Simulation summary

| Crystal | Symmetry | Theory | Result |
|---|---|---|---|
| Y₂PI₂ | #164 | DFT-PBEsol | electron-phonon resistivity at 300 K along the direction of highest conductivity 19.42 μΩ cm; resistivity anisotropy ρ_max/ρ_min 33.55; resistivity due to phonon scattering at 77 K, calculated with Ziman's formula 4.38 μΩ cm; phonon-limited temperature coefficient of resistivity α (300 K) 0.37 % per K; Drude relaxation time at 300 K 17.5 fs; unscreened plasma energy ħω_p calculated with the PBEsol functional 3.12 eV |
| β1-NiZn | #123 | DFT (r2SCAN) | electron-phonon resistivity at 300 K along the direction of highest conductivity 2.55 μΩ cm; resistivity anisotropy ρ_max/ρ_min 1.95; phonon-limited resistivity at 77 K from the Ziman formula (r2SCAN) 0.59 μΩ cm; phonon-limited (1/ρ)(dρ/dT) at T = 300 K from r2SCAN 0.36 % per K; Drude momentum relaxation time at T = 300 K calculated with r²SCAN 31.0 fs; intraband plasma energy at the r2SCAN level 6.47 eV |
| lead tantalum sulfide PbTaS₂ | #194 | DFT-PBEsol | electron-phonon resistivity at 300 K along the direction of highest conductivity 14.32 μΩ cm; resistivity anisotropy ρ_max/ρ_min 2.95; resistivity due to phonon scattering at 77 K, calculated with Ziman's formula 3.43 μΩ cm; phonon-limited temperature coefficient of resistivity α (300 K) 0.36 % per K; Drude relaxation time at 300 K 12.9 fs; unscreened plasma energy ħω_p calculated with the PBEsol functional 4.54 eV |
| strontium palladium phosphide SrPd₂P₂ | #123 | DFT-PBEsol | electron-phonon resistivity at 300 K along the direction of highest conductivity 25.65 μΩ cm; resistivity anisotropy ρ_max/ρ_min 1.18; line resistivity at 8 nm linewidth and 300 K (square cross-section) 50.2 μΩ cm |